## the gas-phase dissociative ionization e⁻ + SnEt2Cl2 → SnEt2Cl⁺ + Cl + 2 e⁻
CCSD(T)//ωB97X-D3(BJ) results
remark: not checked against measurements
thermochemical reaction threshold ΔE(0 K): 10.86 eV

## gas-phase dissociative electron attachment e⁻ + CrO2(OH)(OiPr) → CrO(OH)(OiPr) + O⁻
PBE0-D3(BJ)//ωB97X-D3(BJ) results
remark: not checked against measurements; the double hybrid and the other functionals disagree
thermochemical reaction threshold ΔE(0 K): 2.74 eV